DFT results

Q: What does r2SCAN meta-GGA give for HfIr2 in I41/amd?
A: The energy of formation is -0.92 eV/atom.